When a surface Hf atom (bonded to 6 O, and to O of the adsorbate; 1.1 Å below the adsorbate-free surface's top heavy atom) beside intact adsorbed acetic acid on hydroxylated (001) surface of monoclinic HfO2 with 7.6 bridging OH groups per nm² (coverage 0.95 × 10¹⁴ cm⁻²) is calculated with r²SCAN ΔSCF on r²SCAN+rVV10 geometries (remark: its lab check passed, but had no case like this; its calibration, in a metal, may not carry over; at best metastable, as a reacted form is lower; less sure for a transition metal in a compound), the binding energy Eb of the hafnium 4f7/2 level with respect to the vacuum level of the surface without adsorbates (calibrated to one measured line) is 21.46 eV.